DFT results

When the (010) surface of K2CuNbSe4 in Fddd (10.0 Å film) is calculated with DFT-HSE06, the calculated band-gap energy is 1.83 eV. We ran rSCAN on tetragonal ZnAlGaSiAs4 in I-4 and found that its calculated band-gap energy is 1.59 eV. When the (11-20) surface of Hf3ZrN3 in R3m (6.4 Å film) is calculated with DFT-HSE06, the calculated band-gap energy is 0.00 eV. When orthorhombic CaAu2Zn5 in Immm is calculated with r2SCAN+SOC, the calculated band-gap energy is 0.00 eV. We ran HSEsol on the (111) cubic Nb surface in Fd-3m (11.0 Å thick film) and found that its calculated band-gap energy is 0.00 eV. Experiment gives bulk Nb (phase not stated) a band gap of 0 eV (a metal, no gap). We ran N12 on a (001)-oriented slab of HfIn2 (thickness of about 13 Å, with substitution of the outermost In by Al) and found that its calculated band-gap energy is 0.00 eV. We ran rVV10 on the (110) tetragonal IrRhGe4 surface in I41/amd (4.2 Å thick film) and found that its calculated band-gap energy is 0.00 eV. We ran HISS on tetragonal NaAg2Cl3 in I4/mmm and found that its calculated band-gap energy is 3.62 eV.